Calculations on BiICl4 [C2/c, #15] with r2SCAN+rVV10 yield an electron effective mass m* (in-plane) of 1.1 m_0, an electron density-of-states effective mass of 4.7 m_0, a 300 K effective density of conduction-band states NC of 2.6e+20 cm⁻³, an energy difference between the first and second conduction bands of 0.00 eV, a hole effective mass mh* of 2.7 m_0 and a hole eff. mass (in-plane) of 2.7 m_0.
With r2SCAN+rVV10, we obtain for VCN2F [Cmcm, #63] an electron effective mass m* (in-plane) of 1.9 m_0, an electron density-of-states effective mass of 5.2 m_0, a 300 K effective density of conduction-band states NC of 3e+20 cm⁻³, an energy difference from the first conduction band to the next with the same spin of 0.20 eV, a hole effective mass mh* of 3.1 m_0 and a hole eff. mass (in-plane) of 2.5 m_0.
With r2SCAN+rVV10, we obtain for C12H14Br2I4N2Pb [P21/c, #14] an electron effective mass m* (in-plane) of 0.34 m_0, an electron density-of-states effective mass of 0.93 m_0, a 300 K effective density of conduction-band states NC of 2.3e+19 cm⁻³, an energy difference between the first and second conduction bands of 0.35 eV, a hole effective mass mh* of 0.77 m_0 and a hole eff. mass (in-plane) of 0.51 m_0.
Calculations on LiICl4 [P21/c] with r2SCAN+rVV10 yield an electron effective mass m* (in-plane) of 0.65 m_0, an electron density-of-states effective mass of 2.8 m_0, a 300 K effective density of conduction-band states NC of 1.2e+20 cm⁻³, an energy difference between the first and second conduction bands of 0.00 eV, a hole effective mass mh* of 4.8 m_0 and a hole eff. mass (in-plane) of 4.2 m_0.
With r2SCAN+rVV10, we obtain for CaGeBr4 [C2, #5] an electron effective mass m* (in-plane) of 0.45 m_0, an electron density-of-states effective mass of 0.75 m_0, a 300 K effective density of conduction-band states NC of 1.6e+19 cm⁻³, an energy difference between the first and second conduction bands of 0.78 eV, a hole effective mass mh* of 1.3 m_0 and a hole eff. mass (in-plane) of 1.1 m_0.
With r2SCAN+rVV10, we obtain for GaTeF [Pm] an electron effective mass m* (in-plane) of 0.26 m_0, an electron density-of-states effective mass of 1.2 m_0, a 300 K effective density of conduction-band states NC of 3.1e+19 cm⁻³, an energy difference between the first and second conduction bands of 0.24 eV, a hole effective mass mh* of 0.53 m_0 and a hole eff. mass (in-plane) of 0.40 m_0.
Calculations on GaSe2 [Pm, #6] with r2SCAN+rVV10 yield an electron effective mass m* (in-plane) of 0.24 m_0, an electron density-of-states effective mass of 0.48 m_0, a 300 K effective density of conduction-band states NC of 8.2e+18 cm⁻³, an energy difference between the first and second conduction bands of 0.63 eV, a hole effective mass mh* of 0.64 m_0 and a hole eff. mass (in-plane) of 0.47 m_0.
In the lab, TlCl (Pm-3m) shows a hole mass of 0.98 m_e (along perpendicular to [100], polaron mass, X point, perpendicular to 100, cyclotron resonance). Calculations on TlCl [Cmcm, #63] with r2SCAN+rVV10 yield an electron effective mass m* (in-plane) of 0.33 m_0, an electron density-of-states effective mass of 0.56 m_0, a 300 K effective density of conduction-band states NC of 1.1e+19 cm⁻³, an energy difference between the first and second conduction bands of 0.58 eV, a hole effective mass mh* of 0.55 m_0 and a hole eff. mass (in-plane) of 0.48 m_0.
With r2SCAN+rVV10, we obtain for ScSe2Br2 [P-1] an electron effective mass m* (in-plane) of 4.8 m_0, an electron density-of-states effective mass of 5.3 m_0, a 300 K effective density of conduction-band states NC of 3e+20 cm⁻³, an energy difference between the first and second conduction bands of 1.07 eV, a hole effective mass mh* of 4.9 m_0 and a hole eff. mass (in-plane) of 7.1 m_0.
With r2SCAN+U+rVV10, we obtain for Ti2LiCl6 [C2/m, #12] an electron effective mass m* (in-plane) of 10 m_0, an electron density-of-states effective mass of 9.1 m_0, a 300 K effective density of conduction-band states NC of 6.9e+20 cm⁻³, an energy difference from the first conduction band to the next with the same spin of 0.65 eV, an energy distance to the bottom of the conduction band of opposite spin of 1.40 eV and a hole effective mass mh* of 6.6 m_0.
With r2SCAN+rVV10, we obtain for C13H11CdNO7 [P-1, #2] an electron effective mass m* (in-plane) of 7.2 m_0, an electron density-of-states effective mass of 7.1 m_0, a 300 K effective density of conduction-band states NC of 4.7e+20 cm⁻³, an energy difference between the first and second conduction bands of 0.13 eV, a hole effective mass mh* of 12 m_0 and a hole eff. mass (in-plane) of 9.0 m_0.
Calculations on C14H14MnN2O5S2 [C2/c, #15] with r2SCAN+rVV10 yield an electron effective mass m* (in-plane) of 3.1 m_0, an electron density-of-states effective mass of 1.6 m_0, a 300 K effective density of conduction-band states NC of 5e+19 cm⁻³, an energy difference from the first conduction band to the next with the same spin of 0.00 eV, an energy distance to the bottom of the conduction band of opposite spin of 0.10 eV and a mdh* of 16 m_0.
With r2SCAN+rVV10, we obtain for GdIrCl6 [C2] an electron effective mass m* (in-plane) of 5.3 m_0, an electron density-of-states effective mass of 4.4 m_0, a 300 K effective density of conduction-band states NC of 2.3e+20 cm⁻³, an energy difference from the first conduction band to the next with the same spin of 0.09 eV, an energy distance to the bottom of the conduction band of opposite spin of 0.07 eV and a hole effective mass mh* of 2.8 m_0.
With r2SCAN+rVV10, we obtain for C6H6CaCl2N2O [Pc, #7] an electron effective mass m* (in-plane) of 2.2 m_0, an electron density-of-states effective mass of 3.1 m_0, a 300 K effective density of conduction-band states NC of 1.3e+20 cm⁻³, an energy difference between the first and second conduction bands of 0.03 eV, a hole effective mass mh* of 11 m_0 and a hole eff. mass (in-plane) of 7.8 m_0.
Calculations on BaAs2F8 [C2/m, #12] with r2SCAN+rVV10 yield an electron effective mass m* (in-plane) of 1.7 m_0, an electron density-of-states effective mass of 3.2 m_0, a 300 K effective density of conduction-band states NC of 1.4e+20 cm⁻³, an energy difference between the first and second conduction bands of 0.83 eV, a hole effective mass mh* of 4.1 m_0 and a hole eff. mass (in-plane) of 3.5 m_0.
With r2SCAN+rVV10, we obtain for C8H2Cl2O4Zn [P21/c, #14] an electron effective mass m* (in-plane) of 3.1 m_0, an electron density-of-states effective mass of 3.6 m_0, a 300 K effective density of conduction-band states NC of 1.7e+20 cm⁻³, an energy difference between the first and second conduction bands of 0.10 eV, a hole effective mass mh* of 5.2 m_0 and a hole eff. mass (in-plane) of 3.5 m_0.
Calculations on PdCdCl4 [P21/c, #14] with r2SCAN+rVV10 yield an electron effective mass m* (in-plane) of 2.0 m_0, an electron density-of-states effective mass of 2.1 m_0, a 300 K effective density of conduction-band states NC of 7.4e+19 cm⁻³, an energy difference between the first and second conduction bands of 0.22 eV, a hole effective mass mh* of 2.9 m_0 and a hole eff. mass (in-plane) of 2.1 m_0.
With r2SCAN+rVV10, we obtain for ScPuBr4 [P-1] an electron effective mass m* (in-plane) of 1.0 m_0, an electron density-of-states effective mass of 1.9 m_0, a 300 K effective density of conduction-band states NC of 6.8e+19 cm⁻³, an energy difference from the first conduction band to the next with the same spin of 0.10 eV, a hole effective mass mh* of 6.1 m_0 and a hole eff. mass (in-plane) of 4.0 m_0.
With r2SCAN+rVV10, we obtain for ordered InSe0.25S0.75 [Pmn21, #31] an electron effective mass m* (in-plane) of 0.46 m_0, an electron density-of-states effective mass of 0.50 m_0, a 300 K effective density of conduction-band states NC of 8.9e+18 cm⁻³, an energy difference between the first and second conduction bands of 0.59 eV, a hole effective mass mh* of 1.1 m_0 and a hole eff. mass (in-plane) of 1.1 m_0.
Calculations on VHBr4 [C2/c, #15] with r2SCAN+U+rVV10 yield an electron effective mass m* (in-plane) of 7.0 m_0, an electron density-of-states effective mass of 9.0 m_0, a 300 K effective density of conduction-band states NC of 6.8e+20 cm⁻³, an energy difference from the first conduction band to the next with the same spin of 0.00 eV, an energy distance to the bottom of the conduction band of opposite spin of 1.29 eV and a hole effective mass mh* of 2.3 m_0.
With r2SCAN+rVV10, we obtain for Y2AtBr2 [C2/m, #12] an electron effective mass m* (in-plane) of 1.8 m_0, an electron density-of-states effective mass of 4.6 m_0, a 300 K effective density of conduction-band states NC of 2.5e+20 cm⁻³, an energy difference between the first and second conduction bands of 0.05 eV, a hole effective mass mh* of 10 m_0 and a hole eff. mass (in-plane) of 8.1 m_0.
Calculations on NpCl3 [Cmcm, #63] with r2SCAN+rVV10 yield an electron effective mass m* (in-plane) of 43 m_0, an electron density-of-states effective mass of 28 m_0, a 300 K effective density of conduction-band states NC of 3.7e+21 cm⁻³, an energy difference from the first conduction band to the next with the same spin of 0.00 eV, a hole effective mass mh* of 28 m_0 and a hole eff. mass (in-plane) of 22 m_0.
Calculations on MnTl2I2Br2 [C2/m, #12] with r2SCAN+U+rVV10 yield an electron effective mass m* (in-plane) of 0.73 m_0, an electron density-of-states effective mass of 1.5 m_0, a 300 K effective density of conduction-band states NC of 4.7e+19 cm⁻³, an energy difference from the first conduction band to the next with the same spin of 0.18 eV, a hole effective mass mh* of 0.78 m_0 and a hole eff. mass (in-plane) of 0.79 m_0.
Calculations on Au(O2)Cl [C2/c] with r2SCAN+rVV10 yield an electron effective mass m* (in-plane) of 1.5 m_0, an electron density-of-states effective mass of 2.8 m_0, a 300 K effective density of conduction-band states NC of 1.2e+20 cm⁻³, an energy difference between the first and second conduction bands of 0.85 eV, a hole effective mass mh* of 0.56 m_0 and a hole eff. mass (in-plane) of 0.44 m_0.
Calculations on HgNpO8Te2 [C2/m, #12] with r2SCAN+rVV10 yield an electron effective mass m* (in-plane) of 3.2 m_0, an electron density-of-states effective mass of 9.7 m_0, a 300 K effective density of conduction-band states NC of 7.6e+20 cm⁻³, an energy difference from the first conduction band to the next with the same spin of 0.11 eV, a mdh* of 33 m_0 and a Nv at room temperature of 4.7e+21 cm⁻³.
Calculations on Al2P4S13 [P-1] with r2SCAN+rVV10 yield an electron effective mass m* (in-plane) of 2.8 m_0, an electron density-of-states effective mass of 6.0 m_0, a 300 K effective density of conduction-band states NC of 3.7e+20 cm⁻³, an energy difference between the first and second conduction bands of 0.00 eV, a hole effective mass mh* of 2.8 m_0 and a hole eff. mass (in-plane) of 2.0 m_0.
Calculations on NaB3H8 [Pmmn, #59] with r2SCAN+rVV10 yield an electron effective mass m* (in-plane) of 0.61 m_0, an electron density-of-states effective mass of 0.74 m_0, a 300 K effective density of conduction-band states NC of 1.6e+19 cm⁻³, an energy difference between the first and second conduction bands of 1.64 eV, a hole effective mass mh* of 2.1 m_0 and a hole eff. mass (in-plane) of 2.7 m_0.
With r2SCAN+rVV10, we obtain for ZrGeSeS3 [Cmc21, #36] an electron effective mass m* (in-plane) of 0.58 m_0, an electron density-of-states effective mass of 1.5 m_0, a 300 K effective density of conduction-band states NC of 4.4e+19 cm⁻³, an energy difference between the first and second conduction bands of 0.00 eV, a hole effective mass mh* of 0.53 m_0 and a hole eff. mass (in-plane) of 0.41 m_0.
With r2SCAN+rVV10, we obtain for OsAg2BaBr8 [P-1, #2] an electron effective mass m* (in-plane) of 12 m_0, an electron density-of-states effective mass of 6.6 m_0, a 300 K effective density of conduction-band states NC of 4.2e+20 cm⁻³, an energy difference from the first conduction band to the next with the same spin of 0.00 eV, a hole effective mass mh* of 3.9 m_0 and a hole eff. mass (in-plane) of 3.4 m_0.
With r2SCAN+rVV10, we obtain for MoCuTeO6 [P21212, #18] an electron effective mass m* (in-plane) of 4.7 m_0, an electron density-of-states effective mass of 7.2 m_0, a 300 K effective density of conduction-band states NC of 4.9e+20 cm⁻³, an energy difference from the first conduction band to the next with the same spin of 0.00 eV, an energy distance to the bottom of the conduction band of opposite spin of 1.14 eV and a hole effective mass mh* of 5.2 m_0.
Calculations on YAlSe3 [Cmc21] with r2SCAN+rVV10 yield an electron effective mass m* (in-plane) of 0.46 m_0, an electron density-of-states effective mass of 1.3 m_0, a 300 K effective density of conduction-band states NC of 3.9e+19 cm⁻³, an energy difference between the first and second conduction bands of 0.00 eV, a hole effective mass mh* of 1.3 m_0 and a hole eff. mass (in-plane) of 1.5 m_0.
With r2SCAN+rVV10, we obtain for TaNbS4 [Pm] an electron effective mass m* (in-plane) of 1.5 m_0, an electron density-of-states effective mass of 3.7 m_0, a 300 K effective density of conduction-band states NC of 1.8e+20 cm⁻³, an energy difference from the first conduction band to the next with the same spin of 0.16 eV, a hole effective mass mh* of 1.5 m_0 and a hole eff. mass (in-plane) of 1.1 m_0.